First-principles data

Calculations on monoclinic CrTe4V (space group C2/m) with r2SCAN+rVV10 yield a stiffness matrix element C44 of 18.7 GPa, a stiffness matrix element C55 of 14.7 GPa, a stiffness matrix element C66 of 24.3 GPa, a stiffness matrix element C15 of -1.7 GPa, a stiffness matrix element C25 of -6.3 GPa and a stiffness matrix element C35 of -8.8 GPa. With DFT-r2SCAN, we obtain for CoFeAlS4 (space group P4122) a B/G of 1.95, a P-wave velocity VP of 6.61 km s⁻¹, a transverse sound velocity of 3.64 km s⁻¹, an average elastic wave velocity vm of 4.06 km s⁻¹, a Debye temperature of 474 K and a minimum lattice thermal conductivity of 1.2 W m-1 K-1. Calculations on tetragonal InSe4Y5 (space group I4/m) with r2SCAN+rVV10 yield an interband contribution to ε2 at 0.5 eV of 25, an interband contribution to ε2 at 0.75 eV of 17, an interband contribution to ε2 at 1 eV of 11, an interband contribution to ε2 at 1.25 eV of 11, an interband contribution to ε2 at 1.5 eV of 13 and an interband contribution to ε2 at 2 eV of 9.7. With DFT-r2SCAN, we obtain for orthorhombic Ni5Si2 (space group Cccm) a ΔHf of -0.43 eV/atom. Experiment gives Ni5Si2 (P321) a formation enthalpy of -302 kJ/mol (298 K).